DFT results

formula & space group & system & method & remark & result \\
\hline
ScInAl$_{2}$O$_{6}$ & Cm, No. 8 & - & PBEsol & - & lowest zone-center optical phonon frequency (negative if imaginary) 93.12 cm^-1; average high-frequency dielectric constant 4.058; polarization-averaged long-wavelength refractive index 2.014 \\
HfZr2C2 & Immm & - & r²SCAN & - & bulk modulus B$_{0}$ 171 GPa \\
FeCo$_{2}$NiPd & P$\bar{1}$, No. 2 & P-1 order with 80% unlike pairs & WC & - & total magnetic moment per atom 1.4 Bohr magnetons per atom \\
B2ClBr5 & Pm & at 2 GPa & HSE06+D3 & - & maximum first-shell bond length around boron 1.890 Å; relative volume change -21.55 % \\
ScO$_{2}$ & P4$_{2}$/mnm, No. 136 & - & r²SCAN+rVV10 & - & electronic DOS in a window of about ±0.2 eV centered on the Fermi energy 1.298 states/eV per atom; total energy with respect to the C2/m structure 491.3 meV per atom \\
CaSn$_{2}$S$_{3}$ & P$\bar{3}$m1, No. 164 & - & LDA & doubtful: the gap is so narrow that the bands may be inverted & average electron effective mass 0.17 m₀ \\
HfNb$_{2}$Mo & Immm, No. 71 & on the lattice of TiNb2Mo & PBEsol & - & electronic DOS in a window of about ±0.2 eV centered on the Fermi energy 1.058 states/eV per atom; average band velocity magnitude at E$_{F}$ 4.443 10⁵ m/s \\
FePbGe & Pbcm, No. 57 & - & rSCAN & doubtful: it includes the strain energy of another functional's geometry & total energy with respect to the Ima2-ordered phase -58.14 meV per atom \\